Crystal	Symmetry	Functional	Atomic volume [Å^3/atom]
trigonal Ta<sub>3</sub>MoZn<sub>2</sub>C<sub>2</sub>	P3m1	MACE-MPA-0 (machine-learned potential)	14.2